We ran DD-PBE0 on HSE06 geometries on a magnesium–zinc defect pair (Mg_Zn–Zn_Ga) in InGaZnO₄ [P2/m] (Ga and Zn ordered in rows, charge 0, spin 1/2, about C1 symmetry, nucleus: Mg with 5 O at 1.96 to 2.10 Å, part of the defect, 2.04 Å from the atom with the most spin) and found that its ²⁵Mg quadrupolar coupling constant CQ is 8.88 MHz and its Voronoi atomic spin population ρ is -0.006 electrons.
When the reaction MoOCl4* → MoCl4* + O* on Mo(321) precovered with 10.8 H per nm² (1.11 nm² cell) is calculated with harmonic transition-state theory on rev-vdW-DF2 (remark: this method missed its lab check on clean surfaces' barriers; it may split as it lands; the barrier may be too high, as the path starts above the reactants' lowest state; the layer rearranges into a higher form than its reference, and a lower one may exist; may be too fast, as any rise to the separated fragments isn't counted; further bonds break past the saddle), the log10 of the rate constant of the forward reaction in s⁻¹ at 200 °C is 9.0, the log10 of the rate constant of the forward reaction in s⁻¹ at 300 °C is 9.7 and the log10 of the rate constant of the forward reaction in s⁻¹ at 400 °C is 10.2.
When the reaction [O]* + MoCl5 → Cl* + [O]MoCl4 at a full inhibitor layer of butanoic acid (bound by nPrCOOH → C4H7O* + O* + ½ H2; 4.0 per nm²) on bare W(110) (1.48 nm² cell) is calculated with r2SCAN+rVV10 (remark: an unconfirmed saddle), the atoms-in-molecules (AIM) charge of the reacting W atom at the transition state is 0.77 e, the atoms-in-molecules (AIM) charge of the reacting O atom at the transition state is -1.13 e, the atoms-in-molecules (AIM) charge of the reacting Mo atom at the transition state is 1.80 e and the atoms-in-molecules (AIM) charge of the reacting Cl atom at the transition state is -0.53 e.
We ran RPBE on r2SCAN+rVV10 geometries on single Al atom on freestanding 1H-WS₂ monolayer with one S vacancy in the top S layer (remark: not checked against measurements; assumes that the spin changes freely) and found that its penetration barrier from above, relative to the landing site is 4.97 eV and its activation energy for passing through the sheet from below, starting from the landing site is 4.60 eV.
We ran PBEsol ΔSCF on HSE06 geometries on an N atom (bonded to 2 Al at 1.89 to 1.92 Å and 2 Ga at 1.94 to 1.96 Å; 1.9 Å from the defect's centre; 1.3 Å into the Al0.25Ga0.75N from the interface at the metal face (0001) of Al0.25Ga0.75N) at an Al dangling bond (backed by three N) (charge 0; spin moment 1 μB; 0.7 Å into the Al0.25Ga0.75N from the interface at the metal face (0001) of Al0.25Ga0.75N) in a stack of Si3N4 on the polar faces of Al0.25Ga0.75N (remark: atoms' shifts narrowly missed their lab check; one small model of the interface) and found that its N 1s binding-energy shift excluding final-state screening, vs. the same atom with no defect is 0.10 eV and its screening part of the defect-induced N 1s core-level shift (same atom, with vs. without the defect) is -0.11 eV.
When gaseous PdOF (name: fluorooxopalladium) is calculated with binary-encounter-Bethe (BEB) theory on Hartree-Fock orbitals with an ωB97M-V threshold (remark: not checked against measurements; Hartree-Fock's electronic state may differ from DFT's), the electron-impact total ionization cross section (TICS) at 100 eV is 6.85 Å², the electron-impact total ionization cross section (TICS) at 200 eV is 6.17 Å², the electron-impact total ionization cross section (TICS) at 500 eV is 4.04 Å² and the electron-impact total ionization cross section (TICS) at 1000 eV is 2.56 Å².
We ran ωB97M(2)//PBE0-D3(BJ) on the gas-phase reaction cyclo[C(CO)CHCHCHCH] → cyclo[CCHCHCHCH] + CO (remark: not checked against measurements) and found that its heat of reaction, ΔH, at 298 K is 327.9 kJ/mol.
We ran LDA on t-phase HfO₂ (space group P42/nmc) (in-plane cell vectors of the polar phase's (101) plane scaled by -2% biaxial strain, own orientation of lowest energy) (remark: the same calculation in r2SCAN+rVV10 missed its lab check) and found that its average clamped static dielectric constant is 41.6, its static εzz at fixed strain, z along the film normal and the fourfold axis at about 45° to z is 43.4, its lowest principal static dielectric constant at constant strain is 17.7, its median principal value of the static relative permittivity tensor, constant strain is 46.3 and its largest eigenvalue of the static dielectric tensor at fixed strain is 60.8.
We ran PBEsol on HSE06 geometries on a vacancy–vacancy defect pair (V_O–V_Sr) in antiferrodistortive SrTiO₃ (charge +1, spin 1/2, on the O site with 4 Sr and 2 Ti at a mean 2.49 Å, about C1 symmetry, nucleus: O with 2 Ti at 1.95 to 1.98 Å and 2 Sr at 2.60 to 2.67 Å, 2.89 Å from the atom with the most spin, mean of 2 alike) (remark: this charge is never the stable one; some of the distortion may be the host's own) and found that its Fermi contact hyperfine coupling a_iso of ¹⁷O is -3.57 MHz, its ¹⁷O axial hyperfine parameter b with A∥ = a + 2b is -6.26 MHz, its eQV_zz/h at the ¹⁷O nucleus is -0.92 MHz and its Voronoi atomic spin population ρ is 0.040 electrons.
We ran r²SCAN on SnO₂:H (P42/mnm, 3.12% of the O sublattice, [H] = 1.7×10²¹ cm⁻³) (periodically repeated neutral dopants, lattice constants fixed at the undoped r2SCAN values, no SOC) (remark: not checked against measurements) and found that its doping-induced valence band edge shift (aligned at the host cores) is -0.078 eV, its band-unfolding weight of the VBM state is 93 %, its proportion of the VBM wavefunction residing on H is 0.0 %, its ΔE_CBM (doped minus undoped, host cores aligned) is 0.334 eV, its fraction of spectral weight preserved at the conduction band edge is 90 % and its H character of the CBM is 3.4 %.
We ran LAK on r2SCAN geometries on an O atom (bonded to 2 In and 1 Zn; 3.57 Å from the defect) at interstitial H (charge -1; as H on metal; nearest metals Zn at 1.6 Å, In at 2.1 Å, Ga at 2.7 Å, Zn at 2.8 Å and In at 3.2 Å) in amorphous In-Ga-Zn-O (In:Ga:Zn = 2:1:1) (remark: such values missed their lab check; a learned potential made the glass; usually not the lowest form at this charge) and found that its ¹⁷O quadrupole coupling C_Q (eQV_zz/h) is 2.30 MHz.
When an unsupported 1.76-nm-thick nanosheet with (111) faces, made of Rh [Fm3̄m] (8 layers of atoms, upper face decorated with ordered nitrogen adatoms at an areal density of 8 nm⁻²) is calculated with r²SCAN (remark: magnetic here, unlike the bulk, perhaps spuriously; functionals differ widely on its moments; the adsorbed layer is unstable against desorbing as molecules), the Fermi-level DOS normalized per conductor atom is 1.31 states/(eV atom).
When the nickel–tellurium neutral-atom pair in isolation (lowest-lying state found, central collision (b = 0), energy in the centre-of-mass frame) is calculated with scalar-relativistic MP2 (remark: not checked against measurements; less sure, as one determinant describes the pair poorly), the minimum approach distance at an energy of 1 eV is 1.790 angstrom and the minimum approach distance at an energy of 3 eV is 1.698 angstrom.
When the reaction H* + H* → H2(g) (recombinative desorption) at facing atoms of two dimer rows (Ge-H and Ge-H) on H-covered Si(001)-2×1 (2.36 nm² cell) is calculated with RPBE//r2SCAN+rVV10 (remark: not checked against measurements), the net reaction energy to the desorbed, separated products is 1.47 eV.
We ran r²SCAN on Al vacancy in Cu3Al [Pmmn] (with the a axis shorter than b) (remark: not checked against measurements; its lowest form is Cu vacancy plus Cu on Al's site) and found that its pair binding energy (Cu vacancy and Cu on Al's site, positive if bound) is 0.01 eV.
When the ligand redistribution MoI₄(g) + AlCl₃(g) → MoClI₃(g) + AlCl₂I(g) is calculated with collision-limit rate theory on r2SCAN-D4//ωB97X-D3(BJ) (remark: not checked against measurements; no saddle was found, and the real rate may be far lower), the log10 of an upper limit on the rate constant (cm³ molecule⁻¹ s⁻¹) at 100 °C in the high-pressure limit is -11.1, the log10 of an upper limit on the rate constant (cm³ molecule⁻¹ s⁻¹) at 200 °C in the high-pressure limit is -10.5, the log10 of an upper limit on the rate constant (cm³ molecule⁻¹ s⁻¹) at 300 °C in the high-pressure limit is -10.2 and the log10 of an upper limit on the rate constant (cm³ molecule⁻¹ s⁻¹) at 400 °C in the high-pressure limit is -10.0.
We ran r2SCAN on r2SCAN+rVV10 geometries on one CO molecule in amorphous hydrogenated silicon carbide (a-SiC:H) containing 42 at.% hydrogen (Si₄₀C₄₄H₆₀ model) (lowest-energy solute site in one amorphous cell, centred 2.43 Å from the nearest atom of the solute-free host, minimum solute–host separation r(C–H) = 2.40 Å) (remark: not checked against measurements; the glass is a bond-switching model; for the intact gas, which may also react with the glass) and found that its gas insertion energy E_ins (w.r.t. the free gas, negative for binding) is 0.02 eV.
We ran r2SCAN+rVV10 on the reaction Si2Cl6 → SiCl3* + SiCl3* (dissociative adsorption; SiCl3 = trichlorosilyl) on bare β-Si3N4(0001) (lateral cell size 1.50 nm²) and found that its zero-point energy correction to the activation barrier from the adsorbed state is -0.03 eV, its zero-point energy correction to the transition-state energy relative to the separated reactants is 0.02 eV and its ΔZPE_ads (pre-reaction state) is 0.06 eV.
When gaseous WSCl2 (name: dichlorosulfidotungsten) is calculated with ωB97M-V//ωB97X-D3(BJ) (remark: not checked against measurements; a ground state's spin is unsure), the vertical ionisation energy (VIE) is 8.62 eV, the adiabatic ionization energy is 8.35 eV, the vertical first electron affinity is 2.04 eV, the EA (adiabatic) is 2.11 eV and the VDE of the anion is 2.18 eV.
We ran PBEsol at r2SCAN's lattice on an iron–nitrogen defect pair (Fe_Ga–Nᵢ) in wurtzite GaN [P6₃mc] (charge -1, Cs symmetry, local vibrational mode: the 2nd highest of 3) (remark: may lie within the host's longitudinal optical band) and found that its harmonic wavenumber is 745 cm⁻¹.
We ran r²SCAN on an oxygen substitutional on arsenic in zinc-blende AlAs (ground-state configuration in each charge state) (remark: not checked against measurements) and found that its (+/0) CTL above the VBM is 1.14 eV, its rate of change with pressure of ET − EV for the (+1/0) level is -14 meV/GPa and its pressure coefficient of the energy separation from the (+1/0) level up to the CBM is -6 meV/GPa.
When removal of one neutral chlorine atom from YCl₃(CO)⁺ in vacuum to leave YCl₂(CO)⁺ is calculated with ωB97M-V//ωB97X-D3(BJ) (remark: not checked against measurements), the D(0 K) is 1.23 eV.
We ran LAK on r2SCAN geometries on an O atom (bonded to 3 In; 2.33 Å from the defect) at interstitial H (charge +1; as a hydroxyl; nearest metals In at 2.4 Å, Ga at 2.7 Å, In at 2.7 Å, In at 2.8 Å and In at 2.9 Å) in amorphous In-Ga oxide (In:Ga = 3:1) (remark: such values missed their lab check; a learned potential made the glass) and found that its ¹⁷O quadrupole coupling C_Q (eQV_zz/h) is 4.17 MHz.
When the aqueous conversion of [Mo(OH)3(H2O)3]⁺ (distorted octahedral, triplet) to [Mo(OH)3(H2O)2]⁺ (trigonal bipyramidal, triplet) (any H2O consumed or released counted as liquid water) is calculated with LC-ωPBE-D3(BJ)/SMD//B3LYP-D4 with no outer waters (remark: not checked against measurements), the standard Gibbs free energy change at 25 °C is -3.6 kJ/mol.